Calculations on an unsupported 6-cation-layer (010) slab cleaved from ferroelectric o-Hf<sub>0.5</sub>Zr<sub>0.5</sub>O<sub>2</sub> (Pca21) (polarization along the c axis, alternating Hf/Zr layers, coverage of 3 H<sub>2</sub>O per 27 Å² on each surface) with r2SCAN+rVV10 (remark: the same calculation in HSE06 missed its lab check; some molecules are loosely bound and turn easily; sensitive to the arrangement of H; the k-mesh can miss a band edge) yield an ionization energy (IE) from the bulk VBM to the mean vacuum level of the two faces of 6.33 eV.
With one-shot HSE06 on r2SCAN+rVV10 orbitals and geometries, we obtain for a freestanding ZrO<sub>2</sub> membrane with (010) faces and 6 cation layers, derived from the monoclinic P21/c polymorph (HF coverage of 1 per 27 Å² on each side) (remark: not checked against measurements; sensitive to the arrangement of H; the k-mesh can miss a band edge) a VBM depth below the mean vacuum level of the two faces of 8.63 eV, an electron affinity χ (two-surface average) of 3.08 eV and a computed bandgap (counting any surface states) of 5.55 eV.
Calculations on a freestanding polar orthorhombic (Pmn2_1) HfO<sub>2</sub> (010) slab with 8 cation layers (orientation given in the axes of a 3.4 × 5.1 × 3.8 Å cell, both faces clean) with r2SCAN+rVV10 (remark: the same calculation in HSE06 missed its lab check; it may have no barrier to the lower form; only metastable; the k-mesh can miss a band edge) yield an ionization energy (IE) from the bulk VBM to the mean vacuum level of the two faces of 8.39 eV.
Calculations on a freestanding (100) film of orthorhombic TiO<sub>2</sub> (brookite, space group Pbca) with a thickness of 6 cation layers (planes indexed in a 9.2 Å × 5.4 Å × 5.1 Å cell, no surface passivation, after in-plane cell relaxation, using pre-relaxation areas) with one-shot HSE06 on r2SCAN+rVV10 orbitals and geometries (remark: not checked against measurements; the k-mesh can miss a band edge) yield a VBM depth below the mean vacuum level of the two faces of 8.83 eV.